Simulation summary

PBEsol predicts that the La-Zr-Pb compound LaZr$_2$Pb (No. 63) has a Debye temperature from elastic constants of 189.4 K. HISS gives the Ca-Ni-Al compound Ca$_4$Ni$_4$Al (No. 12) (remark: doubtful) an electronic density of states near the Fermi level (within about 0.2 eV) of 0.356 states/eV per atom. SevenNet-l3i5 (machine-learned potential) gives erbium aluminum hydride (ErAlH$_6$) (No. 166) a Hill shear modulus of 37.40 GPa, an E$_{VRH}$ of 95.14 GPa, an elastic tensor component C$_{11}$ of 106.8 GPa, an elastic tensor component C$_{12}$ of 46.99 GPa, an elastic tensor component C$_{13}$ of 25.79 GPa and an elastic tensor component C$_{33}$ of 237.9 GPa. HSE06 predicts that the Nd-Cu-In compound NdCuIn$_3$ (No. 107) has a magnetization M of 0.62 μB per atom.